Computed values

## Pt2Ni3Al5 in P4/mmm, V_{Ni}⁰ (14-fold site), relative to the pure elements, supercell of 40 atoms
r2SCAN results
defect formation energy: 1.10 eV

## CuInHf2O6 in R3, Hf_{i}⁰, relative to the pure elements, supercell of 70 atoms
PET-OMat-S+D3(BJ) (machine-learned potential) results
defect formation energy: 0.04 eV

## ZnSn4 in C2/c, V_{Sn}⁰, 30-atom cell, Sn-rich growth conditions
optPBE-vdW results
remark: doubtful: it includes the strain energy of another functional's geometry
defect formation energy: -0.08 eV

## Gd2Ir2O7 in Fd-3m, O_{i}⁰, relative to the pure elements, supercell of 44 atoms
HSE06 results
remark: doubtful: it includes the strain energy of another functional's geometry
defect formation energy: 2.29 eV